Calculated properties

ZrGeO4 (I41/amd), (110) surface, 11.9 Å film by DFT-PBEsol -> γ_surf 1.14 J m-2